Calculated properties

According to r2SCAN+rVV10, NdNiBN (P4/nmm) has a B_0 of 179 GPa. At the r²SCAN level, LiMg2AlO4 (Pmc21) shows an atomic volume of 8.7 Å3/atom. According to r²SCAN, ordered CdGa0.5Al0.5AsS (P21) has a B_0 of 65 GPa. At the GGA-PBEsol level, the (110) surface of MgTiPt2 (Fm-3m) shows a surface energy per unit area of 1.40 J m⁻². At the r2SCAN+rVV10 level, CsCuZrSe3 (Cmcm) shows a modulus of rigidity (G) of 26 GPa and an elastic modulus (E) of 65 GPa. At the r2SCAN+U level, Ba6Mn5Cr2O3(PO4)(P2O7)5 (P1) (remark: the magnetic order is undecided) shows a largest site-resolved magnetic moment of 4.21 μB, a magnetization of 0.00 T and a magnetic energy difference ΔE = E_other − E_FM (lowest-energy other order) of -8.6 meV per magnetic atom. At the HSE level, Si3PH (P3m1) shows a calculated E_gap of 1.52 eV. At the r²SCAN level, NaLaTa2O7 (Ima2) shows an atomic volume of 13.3 Å3/atom. At the r²SCAN level, Ca3MgSnTe5 (P3m1) shows a magnetic moment of 0.00 μ_B/atom. According to HSEsol, BiTeOF7 (P-1) has a calculated E_gap of 5.44 eV. According to r²SCAN, a (110) slab of MnP-type platinum silicide has a surface energy per unit area of 1.34 J m⁻². At the r²SCAN level, the (0001) surface of Zr3Sn2N2 (R-3m) shows an E_vac − E_F of 5.07 eV.